DFT results

crystal & space group & theory & remark & static permittivity & expt. \\
\hline
Sr$_{2}$ZrTiO$_{6}$ & #87 & r2SCAN+D3(BJ)-ATM & - & 67.1 & - \\
Sc$_{3}$In$_{2}$GaN$_{6}$ & #146 & r2SCAN+D3(BJ) & - & 12.5 & - \\
Na3LiC4 & Pmm2 & DFT-PBE & - & 8.2 & - \\
molybdenum trioxide & #40 & PBE+D3(BJ) & - & 10.3 & MoO3 (Pnma): static permittivity = 18 (298 K, at 1-40 kHz) \\
ordered Al$_{0.25}$Ga$_{0.75}$P & #215 & DFT-PBEsol & - & 12.1 & - \\
AlGa$_{2}$F$_{9}$ & #164 & DFT-PBEsol & - & 5.9 & - \\
Sr$_{2}$ScVO$_{6}$ & #87 & DFT-PBEsol & - & 135.7 & - \\
Mg$_{2}$SnSiN$_{4}$ & #82 & DFT-PBEsol & - & 9.4 & - \\
magnesium metasilicate & #12 & DFT-PBE & - & 7.8 & MgSiO3 (phase not stated): static permittivity = 6 (ceramic, at 1 MHz) \\
ScInSiGeO$_{7}$ & #1 & DFT-PBE & - & 11.4 & - \\
ZnGeBr6 & R3 & PBE+D3(BJ) & - & 9.7 & - \\
CaReH9 & P63/mmc & DFT-PBE & - & 27.4 & - \\
Ca$_{3}$MgSe$_{4}$ & #221 & DFT-PBEsol & doubtful & 25.5 & - \\
Sn$_{2}$SiGeO$_{8}$ & #71 & DFT-PBEsol & - & 13.4 & - \\
zinc silicon nitride & #160 & DFT-PBE & doubtful & 11.3 & - \\
GaAlPAs & Cm & DFT-PBEsol & doubtful & 12.5 & - \\
Zn$_{2}$SnSiO$_{6}$ & #146 & DFT-PBEsol & - & 15.3 & - \\
Ti$_{3}$Pt$_{2}$NiGe$_{3}$ & #119 & DFT-PBE & doubtful & 26.5 & - \\
rutile hafnium oxide & - & DFT-PBEsol & - & 26.1 & HfO2 (phase not stated): static permittivity = 25 (298 K) \\
Al3GaN4 & P-43m & PBEsol+D3(BJ)-ATM & - & 8.8 & - \\
InBN$_{2}$ & #156 & DFT-PBEsol & doubtful & 24.2 & - \\
B1 strontium sulfide & - & DFT-PBE & - & 11.9 & static permittivity = 9.4 \\
YGaAl2O6 & R3 & DFT-PBE & - & 15.9 & - \\
Ac2O2BrCl & P4mm & DFT-PBEsol & - & 13.8 & - \\